{"compound": "In₂GaAlO₆ (indium gallium aluminum oxide)", "space_group": "R3, #146", "method": "LDA", "volume per atom [Å^3/atom]": 11}
{"compound": "LiCo₃Fe₃Si₂Ge₂", "space_group": "R3m, #160", "method": "WC", "DOS within ~0.4 eV of EF [states/eV per atom]": 0.781, "spin polarization P close to the Fermi level [%]": -38.76, "maximum atom-resolved spin moment [μB]": 1.895}
{"compound": "zincblende InSb", "system": "(110) surface plane, 7.0 Å film", "experiment": "bulk InSb (sphalerite, F-43m): band gap = 0.17 eV (300 K, direct)", "method": "revPBE", "calculated band-gap energy [eV]": 0.4}
{"compound": "Ag-In-Sn compound Ag₆InSn", "space_group": "P4/mmm, #123", "system": "Sb incorporated on the Sn sublattice (Sb_Sn), under +3% of biaxial strain in the (001) plane, 1 in 4", "method": "LDA", "unit-cell parameter a [angstrom]": 5.960, "lattice constant c [angstrom]": 3.957, "average of the 12 shortest interatomic distances from the doping site [angstrom]": 2.946, "change in average atomic volume [%]": 0.182}